DFT results

[DFT-r2SCAN] Pd3Al [Pm-3m]: shear modulus = 54 GPa, Young's modulus = 146 GPa
[DFT-r2SCAN] MgZnS2 [Pna21]: shear modulus = 26 GPa, Young's modulus = 70 GPa
[r²SCAN+rVV10] Cu2ZnSiSeS3 [Cm]: shear modulus = 36 GPa, Young's modulus = 95 GPa
[DFT-r2SCAN] MnGa7Al24N32 [Cm]: shear modulus = 98 GPa, Young's modulus = 254 GPa
[DFT-r2SCAN] NiRhSn4 intermetallic [I422]: shear modulus = 53 GPa, Young's modulus = 136 GPa
[DFT-r2SCAN] yttrium tantalum carbide (YTaC2) [Pnma]: shear modulus = 106 GPa, Young's modulus = 268 GPa
[DFT-r2SCAN] sodium zinc phosphide (NaZnP) [P4/nmm]: shear modulus = 30 GPa, Young's modulus = 75 GPa
[DFT-r2SCAN] CaRhGe [P4/nmm]: shear modulus = 47 GPa, Young's modulus = 116 GPa
[r²SCAN+U] Li2Cr3SbO8 [P63mc]: shear modulus = 89 GPa, Young's modulus = 227 GPa
[DFT-r2SCAN] YAM (YAM): shear modulus = 70 GPa, Young's modulus = 181 GPa
[DFT-r2SCAN] rhenium carbide (Re2C) [P63/mmc]: shear modulus = 282 GPa, Young's modulus = 693 GPa
[DFT-r2SCAN] magnesium germanium phosphide [I-42d]: shear modulus = 35 GPa, Young's modulus = 90 GPa
[r²SCAN+rVV10] CdC2O2N2H6I2 [P-1]: shear modulus = 5 GPa, Young's modulus = 15 GPa
[DFT-r2SCAN] scandium sulfide (Sc6S5) [C2/m]: shear modulus = 52 GPa, Young's modulus = 133 GPa
[DFT-r2SCAN] La2Pt6Al intermetallic [R-3m]: shear modulus = 55 GPa, Young's modulus = 149 GPa
[DFT-r2SCAN] calcium hafnium antimonide (CaHfSb2) [R-3m]: shear modulus = 36 GPa, Young's modulus = 91 GPa